First-principles data

## c-elemental silicon, Cl at an interstitial site, energetically preferred configuration in each charge state
HSE06 results
remark: a charge isn't stable at this strain
change in formation energy at +2% biaxial strain in the (001) plane in the most favourable orientation (charge 0): -329 meV

## C [Fd-3m], Al on C's site next to B on C's site, in its lowest form at each charge
HSE06 results
remark: a charge isn't stable at this strain
change in formation energy at +2% biaxial strain in the (001) plane in the most favourable orientation (charge +1, Fermi level at the valence band top): -947 meV
change in formation energy at -1% strain under uniaxial stress along [110] in the most favourable orientation (charge +1, Fermi level at the valence band top): 257 meV
change in formation energy at +1% strain under uniaxial stress along [110] in the most favourable orientation (charge +1, Fermi level at the valence band top): -293 meV